Simulation summary

| Compound | Space group | Method | Remark | Result |
|---|---|---|---|---|
| Ga2Mg3Se6 | No. 146 | DFT-r2SCAN | - | shear modulus 17 GPa; Young's modulus 45 GPa |
| C2/m In2Si2O7(010) on P-3m1 HfS2(0001) | - | r²SCAN+rVV10 | - | work of separation 0.441 J/m²; shortest distance across 2.64 Å; interface dipole 0.711 eV |
| TiN(100)/InP(100) interface | - | r²SCAN+rVV10 | this method failed a lab check: work of separation | work of separation 1.07 J/m² |
| Im-3m Ta(110) on R-3c Cr2O3(01-12) | - | r²SCAN+rVV10 | - | shortest distance across 2.06 Å; interface dipole 0.934 eV |
| SrZn2P2(0001)/Cs2TeCl6(111) interface | - | r²SCAN+rVV10 | - | work of separation 0.310 J/m²; shortest distance across 2.97 Å; interface dipole 0.993 eV |
| YNi2(111)/CdZnTe2(100) [zincblende (110)] interface | - | r²SCAN+rVV10 with HSE06 band edges | this method failed a lab check: a barrier's change between two metals on one substrate | electron barrier 0.780 eV; hole barrier 0.749 eV |
| Al2InN3 | No. 36 | r²SCAN+rVV10 | - | net moment 0.00 μB per atom |
| TiO2(101) (I41/amd)/Ta3N5(001) interface | - | r²SCAN+rVV10 | - | work of separation 2.16 J/m²; shortest distance across 1.91 Å; interface dipole 1.63 eV |
| WB2(0001)/NiBr2(0001) interface | - | r²SCAN+rVV10 | this method failed a lab check: work of separation | work of separation 1.24 J/m² |
| Ta2O5(100)/MgPdF6(01-12) | - | r²SCAN+rVV10 with HSE06 band edges | - | valence offset (film less substrate) 2.11 eV; conduction offset (film less substrate) 2.56 eV |
| Ir3Ti on amorphous ZrO2 | - | DFT-r2SCAN | a learned potential made the glass; this method failed a lab check: effective work function on HfO₂ | effective work function 4.62 eV |
| BaSb2O6(10-12)/KF(100) | - | r²SCAN+rVV10 with HSE06 band edges | - | valence offset (film less substrate) 1.41 eV; conduction offset (film less substrate) -2.12 eV |
| NaMgF3(001)/BP(110) | - | r²SCAN+rVV10 with HSE06 band edges | - | valence offset (film less substrate) -6.31 eV; conduction offset (film less substrate) 1.35 eV |
| Ta(111)/BaNb2O6(021) interface | - | r²SCAN+rVV10 with HSE06 band edges | this method failed a lab check: a barrier's change between two metals on one substrate | electron barrier 0.261 eV; hole barrier 4.08 eV |
| P63/m Nb3S4(11-20) on P63/mmc ScAl3C3(10-10) | - | r²SCAN+rVV10 | - | shortest distance across 2.16 Å; interface dipole 1.09 eV |
| interface between CuZr and amorphous ZrO2 | - | DFT-r2SCAN | a learned potential made the glass | work function of the parted electrode 3.50 eV; unrelaxed work of separation 3.59 J/m² |
| F-43m InP(111)A on Fm-3m Li2O(111), fit 2 | - | r²SCAN+rVV10 | - | work of separation 0.595 J/m²; shortest distance across 2.46 Å; interface dipole 2.14 eV |
| Fm-3m Au(111) on R-3m RbLuO2(10-14), fit 2 | - | r²SCAN+rVV10 with HSE06 band edges | this method failed a lab check: a barrier's change between two metals on one substrate | electron barrier 3.29 eV; hole barrier 1.88 eV |
| Sb2Te(0001)/InGaN2(010) [wurtzite (10-10)] interface | - | r²SCAN+rVV10 | this method failed a lab check: work of separation | work of separation 0.840 J/m² |
| hexagonal MoTe2(0001)/tetragonal HfO2(101) interface | - | r²SCAN+rVV10 | - | work of separation 0.525 J/m²; shortest distance across 3.25 Å; interface dipole -0.590 eV |
| Fe(110)/Ru(0001) interface, fit 3 | - | r²SCAN+rVV10 | - | work of separation 5.53 J/m²; shortest distance across 2.49 Å; contact potential -0.0604 eV |
| Li2S(110)/cubic GaN(110) | - | r²SCAN+rVV10 with HSE06 band edges | - | valence offset (film less substrate) -0.0574 eV; conduction offset (film less substrate) 1.26 eV |
| AgInTe2(110)/cubic C(100) | - | r²SCAN+rVV10 with HSE06 band edges | - | valence offset (film less substrate) 0.560 eV; conduction offset (film less substrate) -3.95 eV |
| Ru(0001) bonded to N-terminated TaN(11−21) (ε-TaN structure) | - | r²SCAN+rVV10 | - | work of separation 3.43 J/m²; work of adhesion (at most twice the metal's surface energy) 3.43 J/m²; contact angle 86.8 degrees; spacing 1.29 Å |